Simulation summary

When Si: silicon with 1 N and 2 O added, and 2 Si removed, in charge state −1, structure d1174a is calculated with PBEsol, the energy relative to the starting structure is 0.30 eV.
We ran r2SCAN on HfO2: polar orthorhombic HfO2 with 5 H added, in charge state +1, structure 84aa35 and found that its energy relative to the starting structure is -0.08 eV.